{"compound": "a-Si₃N₄ with 4.3 NH₂/nm² and 4.3 NH/nm²", "system": "bis(cyclopentadienyl)dimethylhafnium adsorbed on a full inhibitor layer of acetylacetone (enol) (bound by Hacac + NH2* → C5H7O2* + NH3; 3.4 per nm²), surface cell area 1.16 nm²", "method": "ωB97M-V//r2SCAN+rVV10", "remark": "not checked against measurements; one patch of a glass that a learned potential made; the slab has a lower form", "non-dissociative adsorption energy (negative if bound) [eV]": -0.85}